Within ωB97M-V/SMD//B3LYP-D4, the aqueous-phase reaction of NH2O⁻ with the hydrogen-terminated Si10 cage that cleaves the SiH(OH)-Si bond at an edge site representing the (100) surface (explicit solvation by 3 further H2O, 1 mol dm⁻³ etchant, by an associative mechanism) (remark: this method missed its lab check) is found to have a reactant complex (RC) electronic energy relative to infinitely separated reactants of -93.1 kJ/mol, an electronic energy of the first transition state (Si–O bond formation with hydrogen transfer) with respect to the isolated reactants of -46.3 kJ/mol, an electronic energy of the first intermediate (adduct) relative to the separated reactants of -88.2 kJ/mol, an electronic energy change from the separated reactants to the second transition state, in which the Si–Si bond is cleaved of -79.0 kJ/mol, an electronic energy ΔE of intermediate 2 (after bond scission, with a new group bound to the centre) referenced to the free reactants of -85.3 kJ/mol and an electronic energy ΔE of the third TS (transfer of H) measured from the isolated reactants of -57.0 kJ/mol.